Calculated properties

amorphous oxide with a metal composition of In:Ga:Zn = 1:3:2, Ga atom (neighbours O at 1.81, 1.86 and 1.87 Å; H at 1.69 Å; nearest metal Ga at 2.84 Å; 1.69 Å from the defect) at an O vacancy holding one H (charge 0; as H on metal; the missing O was bonded to 2 Ga and 1 Zn; nearest metals Ga at 1.7 Å, Ga at 1.8 Å, Zn at 2.0 Å, Ga at 3.5 Å and Zn at 3.6 Å)
functional: LAK on r2SCAN geometries
remark: not checked against measurements; a learned potential made the glass; the isotropic part lacks core polarization; this form is never the stable one in HSE06
isotropic ⁶⁹Ga hyperfine coupling: -118 MHz
principal ⁶⁹Ga hyperfine value (smallest in size): -96.0 MHz
principal ⁶⁹Ga hyperfine value (middle in size): -127 MHz
principal ⁶⁹Ga hyperfine value (largest in size): -131 MHz

amorphous Ga<sub>2</sub>O<sub>3</sub> (a-Ga<sub>2</sub>O<sub>3</sub>), Ga atom (neighbours O at 1.87, 1.87, 1.93, 1.96 and 2.09 Å; nearest metal Ga at 2.96 Å; 4.58 Å from the defect) at an O vacancy holding one H (charge 0; as H on metal; the missing O was bonded to 3 Ga; nearest metals Ga at 1.8 Å, Ga at 2.0 Å, Ga at 2.2 Å, Ga at 3.2 Å and Ga at 3.3 Å)
functional: HSE06 on r2SCAN geometries
remark: not checked against measurements; a learned potential made the glass; this method's Ga and In couplings were 30 to 70% too small in two measured radicals; the isotropic part lacks core polarization; this form is never the stable one in HSE06
isotropic ⁶⁹Ga hyperfine coupling: 31.5 MHz
principal ⁶⁹Ga hyperfine value (smallest in size): 30.6 MHz
principal ⁶⁹Ga hyperfine value (middle in size): 31.5 MHz
principal ⁶⁹Ga hyperfine value (largest in size): 32.6 MHz

amorphous Ga-Zn oxide (Ga:Zn = 5:1), Ga atom (neighbours O at 1.85, 1.87, 1.93 and 1.96 Å; nearest metal Ga at 2.85 Å; 2.28 Å from the defect) at an O vacancy holding one H (charge 0; as H on metal; the missing O was bonded to 3 Ga; nearest metals Ga at 1.7 Å, Ga at 2.2 Å, Ga at 2.3 Å, Zn at 3.2 Å and Ga at 3.5 Å)
functional: LAK on r2SCAN geometries
remark: not checked against measurements; a learned potential made the glass; the isotropic part lacks core polarization; this form is never the stable one in HSE06
isotropic ⁶⁹Ga hyperfine coupling: 274 MHz
principal ⁶⁹Ga hyperfine value (smallest in size): 250 MHz
principal ⁶⁹Ga hyperfine value (middle in size): 252 MHz
principal ⁶⁹Ga hyperfine value (largest in size): 321 MHz

amorphous InGaZnO<sub>4</sub> (a-InGaZnO<sub>4</sub>), Ga atom (neighbours O at 1.81, 1.84, 1.85 and 1.90 Å; nearest metal Zn at 3.05 Å; 3.14 Å from the defect) at interstitial H (charge 0; as H on metal; nearest metals Zn at 1.7 Å, In at 2.2 Å, Ga at 2.7 Å, Ga at 3.1 Å and Ga at 3.2 Å)
functional: LAK on r2SCAN geometries
remark: a learned potential made the glass; the structure isn't a minimum in HSE06; the isotropic part lacks core polarization; this form is never the stable one in HSE06
isotropic ⁶⁹Ga hyperfine coupling: -39.5 MHz
principal ⁶⁹Ga hyperfine value (smallest in size): -37.8 MHz
principal ⁶⁹Ga hyperfine value (middle in size): -40.2 MHz
principal ⁶⁹Ga hyperfine value (largest in size): -40.6 MHz